{"formula": "Fe4Ag5", "sg": "I4/mmm, #139", "xc": "MACE-MPA-0 (machine-learned potential)", "enthalpy of formation [eV atom⁻¹]": 0.29}